a vacant Si site near the boundary between Al<sub>2</sub>O<sub>3</sub> and a Si(001) substrate (8.6 Å into the Si from interface 2, the lower (001) face of Si against Al2O3, at a site bonded to 4 Si) was studied in TASK (remark: one site in one model; shallow levels aren't counted; a nearby site is lower; a lower state of another sort isn't counted; a broken-symmetry spin state), where its ground-state charge state in the p-type limit (E<sub>F</sub> at the Si VBM) equals 0.00 e and its stable defect charge at the n-type limit of the Si gap (E<sub>F</sub> = E<sub>CBM</sub>) equals -2 e.